CaGa2P2O7 (R32) | OFR2 | mean electron mass 1.02 m_e
GaPSe<sub>4</sub> (P-42c, #112) | rVV10 | mean electron mass 0.68 m_e
LiKO (R3m, #160) | TASK | mean electron mass 0.60 m_e
Cd4SeS2Te (Cm) | SOGGA (remark: doubtful: the gap is so narrow that the bands may be inverted) | mean electron mass 0.06 m_e
BaCaPH (P63mc) | mBJ | mean electron mass 1.37 m_e
MgTlAs (P4/nmm) | GLLB-SC | mean electron mass 0.19 m_e
SrMgAsBr (P4/nmm, #129) | PBEsol | mean electron mass 0.27 m_e
Ba2AgO2F (R-3m) | PBEsol (remark: doubtful) | mean electron mass 0.93 m_e
InSn<sub>3</sub>C<sub>3</sub>N (Pm, #6) | LDA | mean electron mass 0.14 m_e
Sb<sub>2</sub>SO<sub>6</sub> (C2/c, #15) | r2SCAN | mean electron mass 1.13 m_e
Sc<sub>2</sub>NaCuO<sub>4</sub> (R-3m, #166), (1+1) SL | r2SCAN | mean electron mass 0.99 m_e
K<sub>2</sub>SnGeBr<sub>6</sub> (R3, #146) | LDA | mean electron mass 0.26 m_e
Ba<sub>4</sub>SiGeO<sub>4</sub>Se<sub>4</sub> (Pm, #6) | PBEsol | mean electron mass 0.45 m_e
Pb<sub>5</sub>S<sub>4</sub>Te (I-4m2, #119) | SCAN+rVV10 | mean electron mass 0.66 m_e
CsYRuH6 (F-43m) | r2SCAN (remark: doubtful) | mean electron mass 1.73 m_e
Sc4GaN5 (R-3m) | PBEsol (remark: doubtful: the gap is so narrow that the bands may be inverted) | mean electron mass 0.29 m_e
Ba<sub>3</sub>Sr<sub>3</sub>P<sub>3</sub>ICl<sub>2</sub> (Cm, #8) | LDA (remark: doubtful) | mean electron mass 0.47 m_e
Mg<sub>2</sub>Zn<sub>5</sub>S<sub>7</sub> (R3m, #160) | PBEsol | mean electron mass 0.18 m_e
MgP<sub>2</sub> (Pna2<sub>1</sub>, #33) | LDA | mean electron mass 0.49 m_e
HfZrRh<sub>2</sub>P<sub>2</sub> (R3m, #160) | rMGGAC | mean electron mass 0.46 m_e
calcium nitride fluoride (Ca<sub>2</sub>NF) (Fd-3m, #227) | r²SCAN+D3(BJ)-ATM | mean electron mass 0.48 m_e
CuHg<sub>2</sub>GaTe<sub>4</sub> (Cm, #8) | HSE06 (remark: doubtful: the gap is so narrow that the bands may be inverted) | mean electron mass 0.05 m_e
Cu<sub>2</sub>B<sub>2</sub>SSe<sub>3</sub> (C2, #5) | r2SCAN | mean electron mass 0.43 m_e
CdGa4P4S (R3m) | HSE06 (remark: doubtful) | mean electron mass 0.32 m_e